First-principles data

Ba2EuTe3 (P-3m1) was studied in r²SCAN+rVV10, where its energy of formation equals -2.05 eV per atom. Within r²SCAN, MnCrV2 (F-43m) is found to have an energy of formation of -0.04 eV per atom. Sb4As3Se (Pm) was studied in r²SCAN+rVV10, where its energy of formation equals 0.01 eV per atom. Within r²SCAN, Ca4Cu2Ag5 (P2/m) is found to have an energy of formation of -0.20 eV per atom. SnZr4S8 (R-3m) was studied in r²SCAN, where its energy of formation equals -1.59 eV per atom. Within r²SCAN+rVV10, C6H12N2O5S (P-1) is found to have an energy of formation of -0.55 eV per atom. Within r²SCAN, Rh2ZrY2 (Immm) is found to have an energy of formation of -0.72 eV per atom. Within r²SCAN, ScY15La4 (P4/mmm) is found to have an energy of formation of 0.04 eV per atom. C2H6O (Pc) was studied in r²SCAN+rVV10, where its energy of formation equals -0.40 eV per atom. Ni5GeSb (P4/mmm) was studied in r²SCAN, where its energy of formation equals -0.15 eV per atom. Ti2ScBiBa2O9 (Cmmm) was studied in r²SCAN, where its energy of formation equals -3.04 eV per atom. Within r²SCAN, Bi2AlHf4 (I4/mcm) is found to have an energy of formation of -0.30 eV per atom. Within r²SCAN+rVV10, KFeAs (P4/nmm) is found to have an energy of formation of -0.37 eV per atom. Within r²SCAN, V5Mn4Ru (P4/mmm) is found to have an energy of formation of -0.24 eV per atom. GaZn2Sr2 (C2/c) was studied in r²SCAN, where its energy of formation equals -0.31 eV per atom. Pd4Hf3As4 (Pm) was studied in r²SCAN, where its energy of formation equals -0.85 eV per atom. CuPt2ScSr (I-4m2) was studied in r²SCAN, where its energy of formation equals -0.83 eV per atom. Within r²SCAN+rVV10, IrPtTe3 (R-3m) is found to have an energy of formation of -0.33 eV per atom. SnPt6Ti (P4/mmm) was studied in r²SCAN, where its energy of formation equals -0.67 eV per atom. Within r²SCAN, PaSr2N3 (Fddd) is found to have an energy of formation of -1.50 eV per atom. Within r²SCAN+rVV10, Np2UK2Se6 (C2/m) is found to have an energy of formation of -1.72 eV per atom. Pt3Ga2As (Cmcm) was studied in r²SCAN, where its energy of formation equals -0.58 eV per atom. Ga3In4MgSr2 (P-4m2) was studied in r²SCAN, where its energy of formation equals -0.42 eV per atom. Lu2Ge2O7 (P-1) was studied in r²SCAN, where its energy of formation equals -2.78 eV per atom.